First-principles data

A Zn atom (bonded to 4 O; 3.51 Å from the defect) at interstitial H (charge -1; as H on metal; nearest metals Zn at 1.6 Å, Zn at 2.6 Å, Ga at 2.7 Å, Zn at 3.1 Å and In at 3.1 Å) in low-density a-InGaZnO$_{4}$ model with ρ = 5.24 g·cm⁻³ was studied in HSE06 on r²SCAN geometries (remark: such values missed their lab check; a learned potential made the glass; usually not the lowest form at this charge), where its ⁶⁷Zn quadrupolar coupling constant C_Q equals 25.9 MHz.